{"formula": "monoclinic In₂Ag₃Ca₂", "sg": "C2/m, monoclinic", "xc": "r²SCAN", "⟨q_Bader⟩(Ca) [e]": 1.39, "⟨q_Bader⟩(Ag) [e]": -0.64, "⟨q_Bader⟩(In) [e]": -0.43}
{"formula": "tetragonal RhSc₄", "sg": "I4/m, tetragonal", "xc": "r²SCAN", "Sc 3d orbital occupancy per atom": 1.8, "mean energy of the filled scandium 3d states measured from the Fermi level [eV]": -1.31, "Rh 4d orbital occupancy per atom": 8.4, "mean energy of the filled rhodium 4d states measured from the Fermi level [eV]": -2.93}
{"formula": "monoclinic CoNi₂Se₆", "sg": "C2/m, monoclinic", "xc": "r²SCAN+rVV10", "remark": "elastically unstable", "elastic stiffness C46 [GPa]": 4.0}
{"formula": "cubic GaRhCoHf", "sg": "F-43m, cubic", "xc": "r²SCAN", "remark": "metallic, and in good metals electrons carry most of the heat", "B/G": 2.46, "compressional wave velocity [km s⁻¹]": 4.95, "transverse elastic wave velocity vt [km s⁻¹]": 2.54, "Debye velocity [km s⁻¹]": 2.84, "Debye temperature [K]": 346, "κph,min [W m⁻¹ K⁻¹]": 0.93}